DFT results

formula  symmetry  case  method  remark  ρ_film (5 nm, 295 K) [uOhm cm]  ρ_film (10 nm, 295 K) [uOhm cm]  ρ_film (20 nm, 295 K) [uOhm cm]  ρ_film (50 nm, 295 K) [uOhm cm]
CaZn2Al2  I4/mmm  averaged over orientations, single crystal with fully diffuse surfaces  RPBE + a Boltzmann size-effect model  not checked against measurements; its bulk resistivity comes from a calculation that missed its lab check  21.2  15.7  12.7  10.9